Simulation summary

WC run on SnGe (tin germanide) [#216], at 0.5 GPa finished: calculated band gap = 0.0 eV
r²SCAN run on AgAu2 intermetallic [#12] (remark: without LO-TO splitting) finished: highest zone-center phonon frequency = 149 cm⁻¹